Formula; Symmetry; System; Theory; Remark; Surface energy σ [J/m²]; measured
Sn3SeTe2(010) slab; C2/m; 13.1 Å slab; MACE-MPA-0 (machine-learned potential); -; 0.20; -
orthorhombic zinc monoantimonide(001) slab; -; 12.1 Å slab; PET-OMat-S (machine-learned potential); -; 0.24; -
FeNiB2(010) slab; Amm2; 4.4 Å slab; PBE; -; 2.93; -
CdHgZnTe3(010) slab; Imm2; 4.5 Å slab; SevenNet-l3i5 (machine-learned potential); -; 0.11; -
tungsten mononitride(10-10) slab; P6_3mc; 10.0 Å slab; PBE; doubtful: it includes the strain energy of another functional's geometry; 1.03; -
NbAs2; C2/m; (010) surface, 5.1 Å film; PBE; -; 1.57; -
D019 Ti3Ga(0001) slab; P6_3/mmc; 20.7 Å slab; LDA; doubtful: it includes the strain energy of another functional's geometry; 2.24; -
Sn3SSe2(10-10) slab; P-3m1; 14.4 Å slab; PBEsol; -; 0.38; -
EuZn2PAs(11-20) slab; P3m1; 4.1 Å slab; PBEsol; -; 0.78; -
MgSc2Ga2; P4/mbm; (100) surface, 10.9 Å film; PBEsol; -; 1.59; -
PtCoO2 delafossite(11-20) slab; -; 7.0 Å slab; r²SCAN; doubtful: it includes the strain energy of another functional's geometry; 1.98; -
IrPt; C2/m; (100) surface, 13.5 Å film; PBE; -; 1.83; -
reidite (zirconium(IV) silicate); -; (001) facet, 5.2 Å slab; MACE-MPA-0 (machine-learned potential); -; 0.82; -
ordered Hf0.5Ti0.5N(11-20) slab; P-6m2; 7.6 Å slab; MACE-MPA-0 (machine-learned potential); -; 2.33; -
ordered Ga0.4Al0.6P(010) slab; Cm; 3.9 Å slab; r²SCAN; -; 0.79; -
WMo2Si6(001) slab; C222; 6.6 Å slab; PET-OMAD-S+D3(BJ) (machine-learned potential); -; 2.83; -
rhombohedral LaAlO3; R-3c; (11-20) surface, 5.4 Å film; PBEsol; -; 1.29; -
rutile vanadium(IV) oxide(100) slab; P4_2/mnm; 11.3 Å slab; PBE; doubtful: it includes the strain energy of another functional's geometry; 0.47; -
Cd2Hg3ZnTe6; Cm; (010) surface, 13.5 Å film; WC; doubtful: it includes the strain energy of another functional's geometry; 0.24; -
rhombohedral elemental bismuth(11-20) slab; -; 9.2 Å slab; PET-OMAD-S (machine-learned potential); -; 0.34; Bi (phase not stated): mean surface energy 0.5 J/m² (513 K)
ordered In0.5Al0.5As0.5P0.5(11-20) slab; P3m1; 8.2 Å slab; PBE; -; 0.55; -
PdPt5Ge3; Amm2; (010) surface, 17.6 Å film; PBEsol; -; 1.60; -
caesium hexachlorogermanate(111) slab; Fm-3m; 11.4 Å slab; LAK; doubtful: it includes the strain energy of another functional's geometry; 0.10; -
Mn3Ge; P63/mmc; (0001) surface, 8.2 Å film; PBEsol; -; 2.19; -
ZnGePAs(11-20) slab; R3m; 5.9 Å slab; LDA; doubtful: it includes the strain energy of another functional's geometry; 0.90; -
WMo; P21/m; (001) surface, 20.7 Å film; MACE-MPA-0 (machine-learned potential); -; 3.19; -
LiBiO3; R-3c; (11-20) surface, 10.9 Å film; MACE-MPA-0 (machine-learned potential); -; 0.82; -
Nb2AsP; Pc; (010) surface, 4.8 Å film; PET-OMat-S+D3(BJ) (machine-learned potential); -; 2.28; -
ordered Hf0.5Ti0.5O2(100) slab; I-4m2; 5.8 Å slab; PBEsol+U; -; 1.02; -
CuPt-ordered GaAs0.5Sb0.5(11-20) slab; R3m; 6.2 Å slab; PET-MAD-S 1.6 (machine-learned potential); -; 0.60; -
ordered Hg0.5Zn0.5S0.5Se0.5(11-20) slab; P3m1; 8.1 Å slab; r2SCAN+D4; doubtful: it includes the strain energy of another functional's geometry; 0.29; -
ilmenite cadmium metastannate(0001) slab; R-3; 9.9 Å slab; PBE; doubtful: it includes the strain energy of another functional's geometry; 0.69; -